Calculated properties

SCAN+rVV10 gives 1T-vanadium disulfide (#164) (under 6 GPa) a computed VBM–CBM gap of 0.00 eV.